Calculations on Sr2Zn2As3 [No. 12] with r2SCAN+rVV10 yield a volumetric mass density of 5.33 g/cc, an energy relative to competing phases of -2 meV atom⁻¹ and a cohesive energy E_c of 3.31 eV atom⁻¹.
Calculations on NiCu2Zn [No. 123] with r2SCAN yield a transport spin polarization (negative if minority spins dominate) of 0.00 %, a smallest principal value of the plasma frequency tensor of 4.53 eV, a free-carrier plasma frequency along the direction where it is highest of 6.61 eV, a resistivity–mean free path product of 11.6 10⁻¹⁶ Ω m², a ρλ along the best axis of 9.8 10⁻¹⁶ Ω m² and a worst-axis ρλ product of 18.5 10⁻¹⁶ Ω m².
With the study of doping limits (r2SCAN, against HSE06's band edges), we obtain for Ba3(AsO4)2 (barium arsenate) [No. 166] an n-type doping limit below the conduction band minimum of 1.42 eV.
With HSE06, we obtain for ZnAlGeAs3 [Cm] a theoretical bandgap energy of 0.76 eV.
With HSE06, we obtain for LiCaSb [No. 62] a theoretical direct band gap of 1.21 eV and a theoretical band-gap energy (incl. SOC) of 1.05 eV.
With HSE06, we obtain for KDyZnSe3 [Cmcm] (remark: 4f levels left out) a theoretical direct band gap of 3.05 eV and a theoretical band-gap energy (incl. SOC) of 2.87 eV.
With r2SCANh, we obtain for Zn8Al15CrO32 [No. 166] an atomic volume of 9.4 Å^3/atom.
Calculations on BiCuOSe [P4/nmm] with r2SCAN+rVV10 yield a magnetic moment of 0.00 μ_B/atom.